Relaxed structures from a DFT study of TaF5 adsorbed on Si-terminated TaSi2(10-12) precovered with 17.7 Ta per nm²

They can include metastable forms and reference structures, such as a clean host or a free molecule. Learned potentials proposed many of the starting structures, and made any amorphous part.

A slab (F5Si60Ta55), relaxed in rev-vdW-DF2 with the first 45 atoms held:
120
Lattice="14.3049 0 0 -4.6427 10.6756 0 0 0 27.5" pbc="T T F"
Si 10.787 1.638 6
Si 6.519 2.264 6.038
Si -0.298 5.197 6
Si 9.74 5.822 6.038
Si 2.923 8.755 6
Si -1.344 9.381 6.038
Si 13.721 0.529 6.488
Si 2.636 4.087 6.488
Si 5.857 7.646 6.488
Ta 8.317 0.564 6.88
Si 4.068 1.101 6.86
Ta 11.538 4.123 6.88
Si 7.289 4.66 6.86
Ta 0.454 7.681 6.88
Si 10.509 8.218 6.86
Ta 0.257 3.004 7.31
Ta 3.478 6.563 7.31
Ta 6.698 10.121 7.31
Ta 1.67 0.107 7.74
Ta 4.891 3.665 7.74
Ta 8.112 7.224 7.74
Si 9.069 3.049 7.759
Si -2.015 6.607 7.759
Si 1.205 10.166 7.759
Si 12.182 1.921 8.132
Si 1.098 5.48 8.132
Si 4.319 9.038 8.132
Si 6.761 2.045 8.581
Si 2.493 2.671 8.62
Si 9.981 5.604 8.581
Si 5.714 6.229 8.62
Si -1.103 9.162 8.581
Si 8.935 9.788 8.62
Si 9.695 0.936 9.069
Si -1.389 4.494 9.069
Si 1.831 8.053 9.069
Si 0.042 1.508 9.442
Si 3.263 5.067 9.442
Si 6.483 8.625 9.442
Ta 4.291 0.971 9.461
Ta 7.512 4.53 9.461
Ta 10.733 8.088 9.461
Ta 10.536 3.411 9.891
Ta -0.548 6.97 9.891
Ta 2.672 10.528 9.891
Ta 4.081 7.612 10.262
Ta 11.949 0.478 10.37
Si 5.031 3.444 10.364
Ta 0.873 4.049 10.363
Si 8.248 6.993 10.362
Si -2.83 10.571 10.361
Si 8.149 2.336 10.704
Si 11.384 5.872 10.691
Si 0.258 9.436 10.694
Si 2.757 2.459 11.238
Si 12.805 3 11.21
Si 5.961 5.984 11.176
Si 1.72 6.569 11.162
Si 9.187 9.552 11.19
Si 4.927 10.144 11.158
Si 5.665 1.29 11.639
Si -2.138 8.398 11.614
Si 8.874 4.836 11.669
Si 2.362 9.094 11.94
Si 10.28 1.926 12.029
Si -0.795 5.507 12.034
Ta 6.681 8.425 12.12
Ta 0.318 1.38 12.174
Ta 3.548 4.944 12.183
Ta 3.347 0.19 12.441
Ta 9.837 7.311 12.382
Ta 6.536 3.737 12.451
Si 4.11 7.575 12.73
Ta 7.938 0.839 12.772
Ta 11.162 4.398 12.787
Ta 0.151 7.934 12.817
Si 12.03 0.205 13.032
Si 1.091 3.985 12.984
Si -4.207 9.778 13.51
Si 6.696 6.158 13.558
Si 3.577 2.727 13.695
Si 12.809 2.806 13.795
Si 4.932 9.865 13.754
Si 2.016 6.668 14.086
Ta -2.198 8.334 14.237
Ta 5.63 1.279 14.294
Ta 8.791 4.865 14.338
Ta 2.416 9.206 14.467
Ta 10.385 1.809 14.561
Ta -0.713 5.401 14.563
Si 10.885 6.225 14.6
Ta 8.383 7.954 14.627
Si 7.718 2.626 14.653
Si -0.214 9.816 14.666
Ta 2.087 0.57 14.892
Ta 4.961 7.47 15.028
Ta 13.376 0.692 15.133
Ta 5.433 4.257 15.068
Ta 0.602 2.892 15.222
Ta 2.607 4.616 15.242
Ta 6.608 9.734 15.582
Ta 11.562 4.058 15.879
Ta 0.297 7.646 15.935
Ta 8.325 0.451 15.958
Ta 10.271 9.087 16.219
Ta 7.024 6.098 16.343
Ta 3.873 2.036 16.43
Ta 9.102 3.297 16.688
Ta 2.897 7.502 16.679
Ta -2.149 6.841 16.75
Ta 1.234 10.316 16.77
Ta 9.634 6.121 16.869
Ta 6.459 2.445 17.014
Ta -1.548 9.646 16.96
F 2.521 5.266 17.286
Ta 4.579 4.863 17.655
F 3.454 3.162 18.154
F 6.208 5.982 18.248
F 3.862 6.787 18.42
F 5.857 3.541 18.687

A slab (F5Si60Ta55), relaxed in rev-vdW-DF2 with the first 45 atoms held:
120
Lattice="14.3049 0 0 -4.6427 10.6756 0 0 0 27.5" pbc="T T F"
Si 10.787 1.638 6
Si 6.519 2.264 6.038
Si -0.298 5.197 6
Si 9.74 5.822 6.038
Si 2.923 8.755 6
Si -1.344 9.381 6.038
Si 13.721 0.529 6.488
Si 2.636 4.087 6.488
Si 5.857 7.646 6.488
Ta 8.317 0.564 6.88
Si 4.068 1.101 6.86
Ta 11.538 4.123 6.88
Si 7.289 4.66 6.86
Ta 0.454 7.681 6.88
Si 10.509 8.218 6.86
Ta 0.257 3.004 7.31
Ta 3.478 6.563 7.31
Ta 6.698 10.121 7.31
Ta 1.67 0.107 7.74
Ta 4.891 3.665 7.74
Ta 8.112 7.224 7.74
Si 9.069 3.049 7.759
Si -2.015 6.607 7.759
Si 1.205 10.166 7.759
Si 12.182 1.921 8.132
Si 1.098 5.48 8.132
Si 4.319 9.038 8.132
Si 6.761 2.045 8.581
Si 2.493 2.671 8.62
Si 9.981 5.604 8.581
Si 5.714 6.229 8.62
Si -1.103 9.162 8.581
Si 8.935 9.788 8.62
Si 9.695 0.936 9.069
Si -1.389 4.494 9.069
Si 1.831 8.053 9.069
Si 0.042 1.508 9.442
Si 3.263 5.067 9.442
Si 6.483 8.625 9.442
Ta 4.291 0.971 9.461
Ta 7.512 4.53 9.461
Ta 10.733 8.088 9.461
Ta 10.536 3.411 9.891
Ta -0.548 6.97 9.891
Ta 2.672 10.528 9.891
Ta 11.952 0.494 10.344
Ta 4.087 7.616 10.309
Si 5.026 3.441 10.359
Ta 0.864 4.042 10.35
Si 8.26 7 10.354
Si -2.836 10.561 10.362
Si 8.159 2.329 10.713
Si 11.361 5.888 10.714
Si 0.303 9.452 10.688
Si 1.727 6.581 11.147
Si 2.737 2.435 11.216
Si 12.79 3.006 11.223
Si 5.951 5.992 11.174
Si 9.182 9.552 11.189
Si 4.921 10.167 11.174
Si 5.683 1.3 11.642
Si 8.898 4.853 11.646
Si -2.172 8.389 11.614
Si 10.298 1.926 12.03
Si -0.813 5.516 12.024
Ta 6.703 8.47 12.048
Si 2.443 9.055 11.984
Ta 3.499 4.908 12.123
Ta 0.311 1.363 12.171
Ta 3.356 0.181 12.419
Ta 6.557 3.765 12.414
Ta 9.746 7.318 12.456
Ta 7.955 0.83 12.811
Ta 11.168 4.44 12.832
Ta 0.142 7.943 12.751
Si 4.204 7.441 12.899
Si 12.025 0.214 12.992
Si 1.04 3.979 12.964
Si 6.749 6.248 13.526
Si 10.058 9.716 13.512
Si 3.386 2.665 13.674
Si 12.796 2.789 13.824
Si 1.999 6.556 13.813
Si 5.141 10.018 13.847
Ta -2.075 8.333 14.231
Ta 5.603 1.364 14.284
Ta 8.825 4.937 14.312
Ta -0.709 5.369 14.548
Ta 2.594 9.138 14.521
Ta 10.403 1.858 14.589
Si 7.693 2.742 14.594
Si -0.072 9.809 14.629
Si 10.889 6.327 14.715
Ta 5.179 4.354 14.82
Ta 8.167 8.124 14.836
Ta 2.085 0.484 14.865
Ta 13.317 0.606 15.147
Ta 5.396 7.864 15.12
Ta 0.589 2.796 15.206
Ta 2.429 4.605 15.246
Ta 0.496 7.579 15.823
Ta 8.281 0.604 15.937
Ta 11.486 4.105 15.902
Ta 10.405 8.948 16.139
Ta 6.529 10.088 16.137
Ta 3.807 2.089 16.277
Ta 7.019 5.753 16.259
Ta 3.124 7.033 16.425
Ta 8.977 3.384 16.728
Ta 6.331 2.568 16.852
Ta 9.543 6.178 16.903
Ta -1.948 6.674 16.894
Ta 1.242 10.36 16.858
Ta -1.38 9.51 16.991
F 2.884 7.423 18.388
Ta 0.693 7.627 18.495
F 1.58 9.514 18.74
F -1.192 6.595 18.775
F -0.845 9.035 18.957
F 1.122 5.919 19.181

A slab (F5Si60Ta55), relaxed in rev-vdW-DF2 with the first 45 atoms held:
120
Lattice="14.3049 0 0 -4.6427 10.6756 0 0 0 27.5" pbc="T T F"
Si 10.787 1.638 6
Si 6.519 2.264 6.038
Si -0.298 5.197 6
Si 9.74 5.822 6.038
Si 2.923 8.755 6
Si -1.344 9.381 6.038
Si 13.721 0.529 6.488
Si 2.636 4.087 6.488
Si 5.857 7.646 6.488
Ta 8.317 0.564 6.88
Si 4.068 1.101 6.86
Ta 11.538 4.123 6.88
Si 7.289 4.66 6.86
Ta 0.454 7.681 6.88
Si 10.509 8.218 6.86
Ta 0.257 3.004 7.31
Ta 3.478 6.563 7.31
Ta 6.698 10.121 7.31
Ta 1.67 0.107 7.74
Ta 4.891 3.665 7.74
Ta 8.112 7.224 7.74
Si 9.069 3.049 7.759
Si -2.015 6.607 7.759
Si 1.205 10.166 7.759
Si 12.182 1.921 8.132
Si 1.098 5.48 8.132
Si 4.319 9.038 8.132
Si 6.761 2.045 8.581
Si 2.493 2.671 8.62
Si 9.981 5.604 8.581
Si 5.714 6.229 8.62
Si -1.103 9.162 8.581
Si 8.935 9.788 8.62
Si 9.695 0.936 9.069
Si -1.389 4.494 9.069
Si 1.831 8.053 9.069
Si 0.042 1.508 9.442
Si 3.263 5.067 9.442
Si 6.483 8.625 9.442
Ta 4.291 0.971 9.461
Ta 7.512 4.53 9.461
Ta 10.733 8.088 9.461
Ta 10.536 3.411 9.891
Ta -0.548 6.97 9.891
Ta 2.672 10.528 9.891
Ta 0.851 4.051 10.262
Ta 4.093 7.602 10.32
Ta 11.958 0.498 10.355
Si 5.058 3.43 10.383
Si 8.247 7.005 10.357
Si -2.825 10.559 10.372
Si 8.118 2.327 10.732
Si 11.345 5.898 10.666
Si 0.287 9.426 10.734
Si 12.823 3.005 11.143
Si 2.744 2.428 11.189
Si 5.962 5.967 11.207
Si 1.695 6.616 11.155
Si 4.956 10.117 11.204
Si 9.214 9.594 11.25
Si 8.865 4.821 11.611
Si 5.676 1.274 11.715
Si -2.173 8.414 11.664
Si -0.862 5.543 11.949
Si 10.263 1.938 12.014
Ta 3.445 4.914 11.982
Si 2.417 9.033 12.054
Ta 0.357 1.394 12.169
Ta 6.796 8.492 12.194
Ta 3.366 0.179 12.429
Ta 9.781 7.31 12.431
Ta 6.461 3.747 12.614
Ta 11.175 4.393 12.717
Ta 7.965 0.826 12.822
Si 0.877 4.058 12.761
Si 4.239 7.411 12.895
Ta 0.13 7.883 12.856
Si 12.21 0.44 12.956
Si 3.74 2.754 13.525
Si 6.821 6.169 13.529
Si 12.995 2.994 13.746
Si 5.008 9.908 13.787
Si 9.789 9.857 13.813
Si 1.765 6.242 14.13
Ta 8.928 4.665 14.188
Ta -2.327 8.455 14.274
Ta 5.65 1.278 14.47
Ta -0.825 5.532 14.484
Ta 10.472 1.884 14.553
Ta 4.294 5.351 14.6
Si 10.874 6.223 14.582
Ta 2.6 8.806 14.621
Si -0.192 9.791 14.633
Si 7.814 2.525 14.739
Ta 2.171 0.766 14.887
Ta 8.504 7.54 14.925
Ta 1.77 3.69 15.075
Ta 5.513 7.797 15.126
Ta 7.161 9.986 15.181
Ta 13.684 1.248 15.34
Ta 6.781 4.775 15.839
Ta 8.509 0.344 15.916
Ta 11.563 4.111 15.875
Ta 0.269 7.672 16.018
Ta 4.227 3.009 16.235
Ta 2.793 6.509 16.505
Ta 10.08 9.33 16.503
Ta -2.259 7.005 16.714
Ta 1.317 10.121 16.72
Ta 9.175 3.152 16.791
Ta 9.401 5.846 16.833
Ta 0.464 5.037 16.941
Ta -1.572 9.905 16.971
Ta 6.649 2.117 17.073
Ta 1.557 2.071 17.301
F -0.447 1.685 17.391
F 3.323 2.774 18.105
F 9.449 9.592 18.272
F 2.47 0.354 18.543
F 0.771 3.719 18.516

A slab (F5Si60Ta55), relaxed in rev-vdW-DF2 with the first 45 atoms held:
120
Lattice="14.3049 0 0 -4.6427 10.6756 0 0 0 27.5" pbc="T T F"
Si 10.787 1.638 6
Si 6.519 2.264 6.038
Si -0.298 5.197 6
Si 9.74 5.822 6.038
Si 2.923 8.755 6
Si -1.344 9.381 6.038
Si 13.721 0.529 6.488
Si 2.636 4.087 6.488
Si 5.857 7.646 6.488
Ta 8.317 0.564 6.88
Si 4.068 1.101 6.86
Ta 11.538 4.123 6.88
Si 7.289 4.66 6.86
Ta 0.454 7.681 6.88
Si 10.509 8.218 6.86
Ta 0.257 3.004 7.31
Ta 3.478 6.563 7.31
Ta 6.698 10.121 7.31
Ta 1.67 0.107 7.74
Ta 4.891 3.665 7.74
Ta 8.112 7.224 7.74
Si 9.069 3.049 7.759
Si -2.015 6.607 7.759
Si 1.205 10.166 7.759
Si 12.182 1.921 8.132
Si 1.098 5.48 8.132
Si 4.319 9.038 8.132
Si 6.761 2.045 8.581
Si 2.493 2.671 8.62
Si 9.981 5.604 8.581
Si 5.714 6.229 8.62
Si -1.103 9.162 8.581
Si 8.935 9.788 8.62
Si 9.695 0.936 9.069
Si -1.389 4.494 9.069
Si 1.831 8.053 9.069
Si 0.042 1.508 9.442
Si 3.263 5.067 9.442
Si 6.483 8.625 9.442
Ta 4.291 0.971 9.461
Ta 7.512 4.53 9.461
Ta 10.733 8.088 9.461
Ta 10.536 3.411 9.891
Ta -0.548 6.97 9.891
Ta 2.672 10.528 9.891
Ta 11.95 0.497 10.335
Ta 0.866 4.043 10.349
Ta 4.09 7.613 10.323
Si 5.031 3.444 10.362
Si 8.255 6.995 10.351
Si -2.833 10.565 10.356
Si 8.144 2.335 10.724
Si 11.36 5.884 10.708
Si 0.302 9.45 10.687
Si 1.725 6.582 11.144
Si 2.741 2.439 11.231
Si 12.8 3.002 11.214
Si 5.957 5.996 11.19
Si 9.186 9.562 11.184
Si 4.922 10.157 11.175
Si -2.173 8.393 11.609
Si 5.68 1.307 11.656
Si 8.88 4.839 11.665
Si 10.288 1.929 12.02
Si -0.818 5.499 12.018
Si 2.446 9.043 11.973
Ta 3.509 4.927 12.099
Ta 6.712 8.476 12.061
Ta 0.336 1.373 12.173
Ta 3.362 0.179 12.414
Ta 9.759 7.322 12.428
Ta 6.523 3.776 12.458
Ta 0.121 7.936 12.746
Ta 7.951 0.827 12.809
Ta 11.159 4.415 12.81
Si 12.04 0.245 12.969
Si 1.073 3.978 12.963
Si 4.191 7.416 12.962
Si 10.05 9.72 13.518
Si 6.777 6.258 13.552
Si 3.51 2.76 13.686
Si 12.817 2.815 13.819
Si 1.937 6.528 13.791
Si 5.153 10.048 13.819
Ta -2.122 8.336 14.225
Ta 5.583 1.341 14.306
Ta 8.806 4.909 14.334
Ta 2.562 9.122 14.485
Ta 10.429 1.869 14.573
Si 7.676 2.708 14.618
Ta -0.674 5.418 14.55
Si 10.874 6.296 14.632
Si -0.089 9.766 14.575
Ta 2.119 0.497 14.848
Ta 8.285 8.077 14.86
Ta 5.272 4.413 14.972
Ta 13.335 0.629 15.124
Ta 5.514 7.949 15.099
Ta 0.607 2.803 15.195
Ta 2.439 4.623 15.293
Ta 8.331 0.558 15.931
Ta 11.506 4.119 15.877
Ta 0.514 7.599 15.89
Ta 6.58 10.147 16.125
Ta 3.345 6.909 16.166
Ta -3.924 9.087 16.214
Ta 3.658 2.23 16.388
Ta 6.963 5.842 16.488
Ta 9.004 3.35 16.7
Ta -2.033 6.837 16.725
Ta 1.239 10.378 16.683
Ta 6.345 2.523 16.938
Ta 9.592 6.181 16.864
Ta -1.407 9.611 16.893
Ta 4.329 4.664 17.977
F 3.668 6.649 18.138
F 3.293 2.839 18.306
F 6.063 5.798 18.349
F 5.771 3.287 18.73
F 3.767 4.808 19.799

A slab (F5Si60Ta55), relaxed in rev-vdW-DF2 with the first 45 atoms held:
120
Lattice="14.3049 0 0 -4.6427 10.6756 0 0 0 27.5" pbc="T T F"
Si 10.787 1.638 6
Si 6.519 2.264 6.038
Si -0.298 5.197 6
Si 9.74 5.822 6.038
Si 2.923 8.755 6
Si -1.344 9.381 6.038
Si 13.721 0.529 6.488
Si 2.636 4.087 6.488
Si 5.857 7.646 6.488
Ta 8.317 0.564 6.88
Si 4.068 1.101 6.86
Ta 11.538 4.123 6.88
Si 7.289 4.66 6.86
Ta 0.454 7.681 6.88
Si 10.509 8.218 6.86
Ta 0.257 3.004 7.31
Ta 3.478 6.563 7.31
Ta 6.698 10.121 7.31
Ta 1.67 0.107 7.74
Ta 4.891 3.665 7.74
Ta 8.112 7.224 7.74
Si 9.069 3.049 7.759
Si -2.015 6.607 7.759
Si 1.205 10.166 7.759
Si 12.182 1.921 8.132
Si 1.098 5.48 8.132
Si 4.319 9.038 8.132
Si 6.761 2.045 8.581
Si 2.493 2.671 8.62
Si 9.981 5.604 8.581
Si 5.714 6.229 8.62
Si -1.103 9.162 8.581
Si 8.935 9.788 8.62
Si 9.695 0.936 9.069
Si -1.389 4.494 9.069
Si 1.831 8.053 9.069
Si 0.042 1.508 9.442
Si 3.263 5.067 9.442
Si 6.483 8.625 9.442
Ta 4.291 0.971 9.461
Ta 7.512 4.53 9.461
Ta 10.733 8.088 9.461
Ta 10.536 3.411 9.891
Ta -0.548 6.97 9.891
Ta 2.672 10.528 9.891
Ta 4.076 7.621 10.249
Ta 11.951 0.485 10.389
Si 5.021 3.444 10.371
Ta 0.867 4.058 10.361
Si 8.252 7.003 10.354
Si -2.84 10.578 10.351
Si 8.178 2.311 10.699
Si 11.393 5.858 10.685
Si 0.256 9.447 10.678
Si 5.954 5.984 11.145
Si 2.75 2.482 11.25
Si 12.809 2.995 11.229
Si 1.72 6.582 11.162
Si 9.185 9.554 11.211
Si 4.923 10.167 11.191
Si 5.653 1.301 11.65
Si 8.937 4.837 11.614
Si -2.155 8.409 11.601
Si -0.814 5.522 12.035
Si 2.335 9.136 11.967
Si 10.295 1.934 12.106
Ta 6.69 8.441 12.117
Ta 0.324 1.374 12.185
Ta 3.54 4.972 12.186
Ta 3.315 0.189 12.434
Ta 6.612 3.741 12.374
Ta 9.845 7.294 12.371
Si 4.108 7.628 12.699
Ta 7.932 0.867 12.816
Ta 11.202 4.392 12.821
Ta 0.119 7.953 12.779
Si 1.071 4.058 12.986
Si 12.036 0.231 13.092
Si 6.746 6.15 13.466
Si -4.178 9.782 13.538
Si 3.251 2.745 13.772
Si 4.915 9.899 13.843
Si 1.986 6.677 13.92
Si 12.835 2.832 13.959
Ta -2.198 8.271 14.229
Ta 5.467 1.357 14.264
Ta 8.807 4.808 14.251
Ta 2.434 9.223 14.519
Ta -0.729 5.413 14.573
Si -0.198 9.749 14.602
Ta 10.365 1.81 14.723
Si 7.607 2.677 14.657
Si 10.876 6.186 14.655
Ta 8.469 7.75 14.663
Ta 5.252 4.252 14.772
Ta 4.986 7.354 14.934
Ta 2.207 0.52 14.966
Ta 13.456 0.681 15.211
Ta 0.771 2.918 15.218
Ta 2.59 4.849 15.386
Ta 6.711 9.574 15.53
Ta 11.45 4.066 16.036
Ta 0.393 7.586 15.967
Ta 8.134 0.586 16.092
Ta 7.018 5.775 16.231
Ta 10.337 8.977 16.214
Ta 3.703 2.313 16.376
Ta 2.938 7.511 16.547
Ta 0.917 10.605 16.714
Ta -2.072 6.777 16.777
Ta 6.24 2.703 16.908
Ta 8.89 3.412 16.871
Ta 9.531 6.132 16.883
Ta -1.551 9.48 17.031
F 13.094 0.931 17.317
Ta 11.054 1.235 17.387
F 6.784 9.851 17.559
F 12.063 3.041 17.739
F 9.261 0.188 17.819
F 9.788 2.487 18.493
